Computed values

Calculations on LaCo4Ga (Cmmm) with r2SCAN yield a formation energy of -0.14 eV atom⁻¹.